compound & space group & case & method & remark & result \\
\hline
borosilicate glass with four B for every 15 Si, containing one interstitial Ag atom & - & E$_F$ = (E$_{VBM}$ + E$_{CBM}$)/2 & PBEsol on r²SCAN geometries & not checked against measurements; the glass is a bond-switching model & stable charge state q 1 e \\
Si & Fd$\bar{3}$m, No. 227 & W dopant on the Si lattice site at the Shockley partial with 90° between its line and Burgers vector, Burgers vector 1/6⟨112⟩, line along ⟨110⟩, glide plane (111), core structure: glide set, with the single-period reconstruction, one defect per 15.4 Å of line & HSE06 on r²SCAN geometries & not checked against measurements & equilibrium charge state q at the dislocation core for E$_F$ = E$_{VBM}$ + E$_g$/2 0.00 e; lowest-formation-energy charge state in the bulk crystal, E$_F$ at midgap 0.00 e; charge transition level ε(+1/0) at the dislocation core, relative to the bulk VBM 0.18 eV; charge transition level ε(0/-1) at the dislocation core, relative to the bulk VBM 0.63 eV; ε(0/-1) − E$_{VBM}$ in the bulk 1.11 eV \\
an extra Co atom in amorphous Zr2Al2O7 & - & Fermi level at mid-gap & HSE06 on r²SCAN geometries & not checked against measurements; a learned potential made the glass & stable charge state q 2 e \\
extra Mo in BPSG doped at 3 B and 2 P per 14 Si & - & E$_F$ = (E$_{VBM}$ + E$_{CBM}$)/2 & PBEsol on r²SCAN geometries & not checked against measurements; the glass is a bond-switching model; no lower charge was tried & stable charge state q 0.00 e \\
Al interstitial in a-Hf$_2$Si$_2$O$_5$N$_2$ & - & E$_F$ = (E$_{VBM}$ + E$_{CBM}$)/2 & r²SCAN+rVV10 on r²SCAN geometries & not checked against measurements; a learned potential made the glass & stable charge state q 3 e \\
InP & F$\bar{4}$3m, No. 216 & substitutional O on the P site at the P core of the undissociated 60° dislocation, Burgers vector 1/2⟨110⟩, line along ⟨110⟩, glide plane (111), core structure: glide set, with a 5/7 ring and a single period, one defect per 16.7 Å of line & HSE06 on r²SCAN geometries & not checked against measurements & equilibrium charge state q at the dislocation core for E$_F$ = E$_{VBM}$ + 63% of E$_g$ 1 e; stable q (bulk site, E$_F$ 63% of the way from VBM to CBM) 1 e; ε(+1/0) − E$_{VBM}$ in the bulk 1.14 eV \\
GaAs & F$\bar{4}$3m, No. 216 & nickel interstitial at the Ga-core Lomer edge dislocation, Burgers vector 1/2⟨110⟩, line along ⟨110⟩, glide plane (001), core structure: 5/7 ring, one defect per 16.0 Å of line & HSE06 on r²SCAN geometries & not checked against measurements; the crystal between the cell's cores is strongly sheared & equilibrium charge state q at the dislocation core for E$_F$ = E$_{VBM}$ + 47% of E$_g$ 1 e; stable q (bulk site, E$_F$ 47% of the way from VBM to CBM) 0.00 e; ε(+1/0) − E$_{VBM}$ in the bulk 0.60 eV \\
Rh interstitial in a-Ta$_3$N$_5$ & - & E$_F$ = (E$_{VBM}$ + E$_{CBM}$)/2 & HSE06 on r²SCAN geometries & not checked against measurements; a learned potential made the glass & stable charge state q 3 e \\